First-principles data

gaseous V(NCO)4, name: tetrakis(isocyanato)vanadium; binary-encounter-Bethe (BEB) theory on G0W0 levels//ωB97X-D3(BJ) (remark: not checked against measurements); σ_ion (total, electron impact, 10 eV): 0.0188 Å²; σ_ion (total, electron impact, 12 eV): 0.260 Å²; σ_ion (total, electron impact, 15 eV): 1.79 Å²; σ_ion (total, electron impact, 20 eV): 5.53 Å²; σ_ion (total, electron impact, 30 eV): 12.2 Å²; σ_ion (total, electron impact, 50 eV): 18.7 Å²
gaseous TeMe(SH), name: methyl(sulfanyl)tellurium; binary-encounter-Bethe (BEB) theory on G0W0 levels//ωB97X-D3(BJ) (remark: not checked against measurements); σ_ion (total, electron impact, 10 eV): 0.679 Å²; σ_ion (total, electron impact, 12 eV): 1.82 Å²; σ_ion (total, electron impact, 15 eV): 3.86 Å²; σ_ion (total, electron impact, 20 eV): 7.10 Å²; σ_ion (total, electron impact, 30 eV): 11.0 Å²; σ_ion (total, electron impact, 50 eV): 13.3 Å²
gaseous IrCl(PF3), name: chloro(trifluorophosphine)iridium; binary-encounter-Bethe (BEB) theory on G0W0 levels//ωB97X-D3(BJ) (remark: not checked against measurements); σ_ion (total, electron impact, 10 eV): 0.0232 Å²; σ_ion (total, electron impact, 12 eV): 0.690 Å²; σ_ion (total, electron impact, 15 eV): 2.54 Å²; σ_ion (total, electron impact, 20 eV): 5.51 Å²; σ_ion (total, electron impact, 30 eV): 10.2 Å²; σ_ion (total, electron impact, 50 eV): 14.3 Å²
gaseous RuHCl3, name: trichlorohydridoruthenium; binary-encounter-Bethe (BEB) theory on G0W0 levels//ωB97X-D3(BJ) (remark: not checked against measurements; a ground state's spin is unsure); σ_ion (total, electron impact, 10 eV): 0.0387 Å²; σ_ion (total, electron impact, 12 eV): 0.453 Å²; σ_ion (total, electron impact, 15 eV): 2.37 Å²; σ_ion (total, electron impact, 20 eV): 6.36 Å²; σ_ion (total, electron impact, 30 eV): 11.4 Å²; σ_ion (total, electron impact, 50 eV): 15.3 Å²
gaseous AlCl2(OPh), name: dichloro(phenoxo)aluminium; binary-encounter-Bethe (BEB) theory on G0W0 levels//ωB97X-D3(BJ) (remark: not checked against measurements); σ_ion (total, electron impact, 10 eV): 0.303 Å²; σ_ion (total, electron impact, 12 eV): 0.994 Å²; σ_ion (total, electron impact, 15 eV): 3.52 Å²; σ_ion (total, electron impact, 20 eV): 8.95 Å²; σ_ion (total, electron impact, 30 eV): 16.7 Å²; σ_ion (total, electron impact, 50 eV): 23.0 Å²
gaseous GeCl(NH2)2, name: diamidochlorogermanium; binary-encounter-Bethe (BEB) theory on G0W0 levels//ωB97X-D3(BJ) (remark: not checked against measurements); σ_ion (total, electron impact, 10 eV): 0.155 Å²; σ_ion (total, electron impact, 12 eV): 0.730 Å²; σ_ion (total, electron impact, 15 eV): 2.40 Å²; σ_ion (total, electron impact, 20 eV): 5.25 Å²; σ_ion (total, electron impact, 30 eV): 9.16 Å²; σ_ion (total, electron impact, 50 eV): 12.2 Å²
gaseous ScH(NHMe)2, name: hydridobis(methylamido)scandium; binary-encounter-Bethe (BEB) theory on G0W0 levels//ωB97X-D3(BJ) (remark: not checked against measurements); σ_ion (total, electron impact, 10 eV): 0.463 Å²; σ_ion (total, electron impact, 12 eV): 1.56 Å²; σ_ion (total, electron impact, 15 eV): 3.50 Å²; σ_ion (total, electron impact, 20 eV): 7.15 Å²; σ_ion (total, electron impact, 30 eV): 12.0 Å²; σ_ion (total, electron impact, 50 eV): 15.7 Å²
gaseous SnH2(NH2)2, name: diamidodihydridotin; binary-encounter-Bethe (BEB) theory on G0W0 levels//ωB97X-D3(BJ) (remark: not checked against measurements); σ_ion (total, electron impact, 10 eV): 0.0919 Å²; σ_ion (total, electron impact, 12 eV): 0.525 Å²; σ_ion (total, electron impact, 15 eV): 1.94 Å²; σ_ion (total, electron impact, 20 eV): 4.40 Å²; σ_ion (total, electron impact, 30 eV): 7.71 Å²; σ_ion (total, electron impact, 50 eV): 10.2 Å²
gaseous Ru(allyl)(CO)2, name: (allyl)dicarbonylruthenium; binary-encounter-Bethe (BEB) theory on G0W0 levels//ωB97X-D3(BJ) (remark: not checked against measurements); σ_ion (total, electron impact, 10 eV): 0.620 Å²; σ_ion (total, electron impact, 12 eV): 1.78 Å²; σ_ion (total, electron impact, 15 eV): 3.71 Å²; σ_ion (total, electron impact, 20 eV): 7.91 Å²; σ_ion (total, electron impact, 30 eV): 14.1 Å²; σ_ion (total, electron impact, 50 eV): 19.3 Å²
gaseous SiMe2I2, name: diiododimethylsilane; binary-encounter-Bethe (BEB) theory on G0W0 levels//ωB97X-D3(BJ) (remark: not checked against measurements); σ_ion (total, electron impact, 10 eV): 0.192 Å²; σ_ion (total, electron impact, 12 eV): 1.93 Å²; σ_ion (total, electron impact, 15 eV): 5.18 Å²; σ_ion (total, electron impact, 20 eV): 10.4 Å²; σ_ion (total, electron impact, 30 eV): 16.7 Å²; σ_ion (total, electron impact, 50 eV): 20.5 Å²
gaseous Cu(acac)(N2), name: (acetylacetonato)(dinitrogen)copper; binary-encounter-Bethe (BEB) theory on G0W0 levels//ωB97X-D3(BJ) (remark: not checked against measurements); σ_ion (total, electron impact, 10 eV): 0.461 Å²; σ_ion (total, electron impact, 12 eV): 1.28 Å²; σ_ion (total, electron impact, 15 eV): 3.03 Å²; σ_ion (total, electron impact, 20 eV): 7.25 Å²; σ_ion (total, electron impact, 30 eV): 14.0 Å²; σ_ion (total, electron impact, 50 eV): 20.4 Å²
gaseous RhMe3, name: trimethylrhodium; binary-encounter-Bethe (BEB) theory on G0W0 levels//ωB97X-D3(BJ) (remark: not checked against measurements); σ_ion (total, electron impact, 10 eV): 0.622 Å²; σ_ion (total, electron impact, 12 eV): 1.76 Å²; σ_ion (total, electron impact, 15 eV): 4.03 Å²; σ_ion (total, electron impact, 20 eV): 8.14 Å²; σ_ion (total, electron impact, 30 eV): 13.5 Å²; σ_ion (total, electron impact, 50 eV): 17.4 Å²
gaseous InHBr, name: bromohydridoindium; binary-encounter-Bethe (BEB) theory on G0W0 levels//ωB97X-D3(BJ) (remark: not checked against measurements); σ_ion (total, electron impact, 10 eV): 0.230 Å²; σ_ion (total, electron impact, 12 eV): 1.09 Å²; σ_ion (total, electron impact, 15 eV): 2.77 Å²; σ_ion (total, electron impact, 20 eV): 5.05 Å²; σ_ion (total, electron impact, 30 eV): 7.60 Å²; σ_ion (total, electron impact, 50 eV): 9.36 Å²
gaseous SiCl2(NH2), name: amidodichlorosilicon; binary-encounter-Bethe (BEB) theory on G0W0 levels//ωB97X-D3(BJ) (remark: not checked against measurements); σ_ion (total, electron impact, 10 eV): 0.169 Å²; σ_ion (total, electron impact, 12 eV): 0.475 Å²; σ_ion (total, electron impact, 15 eV): 2.05 Å²; σ_ion (total, electron impact, 20 eV): 5.07 Å²; σ_ion (total, electron impact, 30 eV): 9.12 Å²; σ_ion (total, electron impact, 50 eV): 12.2 Å²
gaseous InMe3(OH2), name: aquatrimethylindium; binary-encounter-Bethe (BEB) theory on G0W0 levels//ωB97X-D3(BJ) (remark: not checked against measurements); σ_ion (total, electron impact, 10 eV): 0.387 Å²; σ_ion (total, electron impact, 12 eV): 1.09 Å²; σ_ion (total, electron impact, 15 eV): 3.00 Å²; σ_ion (total, electron impact, 20 eV): 6.76 Å²; σ_ion (total, electron impact, 30 eV): 12.2 Å²; σ_ion (total, electron impact, 50 eV): 16.6 Å²
gaseous GeCpMe3, name: (cyclopentadienyl)trimethylgermane; binary-encounter-Bethe (BEB) theory on G0W0 levels//ωB97X-D3(BJ) (remark: not checked against measurements); σ_ion (total, electron impact, 10 eV): 0.501 Å²; σ_ion (total, electron impact, 12 eV): 1.63 Å²; σ_ion (total, electron impact, 15 eV): 4.46 Å²; σ_ion (total, electron impact, 20 eV): 10.4 Å²; σ_ion (total, electron impact, 30 eV): 18.8 Å²; σ_ion (total, electron impact, 50 eV): 25.0 Å²
gaseous W(O)Et4, name: tetraethyloxotungsten; binary-encounter-Bethe (BEB) theory on Hartree-Fock orbitals with an ωB97M-V threshold (remark: not checked against measurements); σ_ion (total, electron impact, 10 eV): 0.241 Å²; σ_ion (total, electron impact, 12 eV): 0.881 Å²; σ_ion (total, electron impact, 15 eV): 3.04 Å²; σ_ion (total, electron impact, 20 eV): 9.14 Å²; σ_ion (total, electron impact, 30 eV): 18.3 Å²; σ_ion (total, electron impact, 50 eV): 26.1 Å²
gaseous PdMe2, name: dimethylpalladium; binary-encounter-Bethe (BEB) theory on G0W0 levels//ωB97X-D3(BJ) (remark: not checked against measurements); σ_ion (total, electron impact, 10 eV): 0.453 Å²; σ_ion (total, electron impact, 12 eV): 1.41 Å²; σ_ion (total, electron impact, 15 eV): 3.22 Å²; σ_ion (total, electron impact, 20 eV): 6.38 Å²; σ_ion (total, electron impact, 30 eV): 10.5 Å²; σ_ion (total, electron impact, 50 eV): 13.6 Å²
gaseous Bi(OMe)3, name: trimethoxobismuth; binary-encounter-Bethe (BEB) theory on Hartree-Fock orbitals with an ωB97M-V threshold (remark: not checked against measurements); σ_ion (total, electron impact, 10 eV): 0.0536 Å²; σ_ion (total, electron impact, 12 eV): 0.562 Å²; σ_ion (total, electron impact, 15 eV): 2.04 Å²
gaseous ZnCl(acac), name: (acetylacetonato)chlorozinc; binary-encounter-Bethe (BEB) theory on G0W0 levels//ωB97X-D3(BJ) (remark: not checked against measurements); σ_ion (total, electron impact, 10 eV): 0.0715 Å²; σ_ion (total, electron impact, 12 eV): 0.684 Å²; σ_ion (total, electron impact, 15 eV): 2.51 Å²; σ_ion (total, electron impact, 20 eV): 6.59 Å²; σ_ion (total, electron impact, 30 eV): 12.9 Å²; σ_ion (total, electron impact, 50 eV): 18.7 Å²
gaseous Si2Me6, name: hexamethyldisilane; binary-encounter-Bethe (BEB) theory on G0W0 levels//ωB97X-D3(BJ) (remark: not checked against measurements); σ_ion (total, electron impact, 10 eV): 0.214 Å²; σ_ion (total, electron impact, 12 eV): 1.20 Å²; σ_ion (total, electron impact, 15 eV): 3.98 Å²; σ_ion (total, electron impact, 20 eV): 10.7 Å²; σ_ion (total, electron impact, 30 eV): 19.7 Å²; σ_ion (total, electron impact, 50 eV): 26.2 Å²
gaseous GaMe2(NEt2), name: (diethylamido)dimethylgallium; binary-encounter-Bethe (BEB) theory on G0W0 levels//ωB97X-D3(BJ) (remark: not checked against measurements); σ_ion (total, electron impact, 10 eV): 0.367 Å²; σ_ion (total, electron impact, 12 eV): 1.12 Å²; σ_ion (total, electron impact, 15 eV): 3.49 Å²; σ_ion (total, electron impact, 20 eV): 8.99 Å²; σ_ion (total, electron impact, 30 eV): 16.8 Å²; σ_ion (total, electron impact, 50 eV): 23.0 Å²
gaseous SbCl3(py), name: trichloro(pyridine)antimony; binary-encounter-Bethe (BEB) theory on G0W0 levels//ωB97X-D3(BJ) (remark: not checked against measurements); σ_ion (total, electron impact, 10 eV): 0.0679 Å²; σ_ion (total, electron impact, 12 eV): 1.26 Å²; σ_ion (total, electron impact, 15 eV): 5.02 Å²; σ_ion (total, electron impact, 20 eV): 11.5 Å²; σ_ion (total, electron impact, 30 eV): 20.5 Å²; σ_ion (total, electron impact, 50 eV): 27.3 Å²
gaseous GaCl2(OPh), name: dichloro(phenoxo)gallium; binary-encounter-Bethe (BEB) theory on G0W0 levels//ωB97X-D3(BJ) (remark: not checked against measurements); σ_ion (total, electron impact, 10 eV): 0.290 Å²; σ_ion (total, electron impact, 12 eV): 0.979 Å²; σ_ion (total, electron impact, 15 eV): 3.57 Å²; σ_ion (total, electron impact, 20 eV): 8.89 Å²; σ_ion (total, electron impact, 30 eV): 16.4 Å²; σ_ion (total, electron impact, 50 eV): 22.7 Å²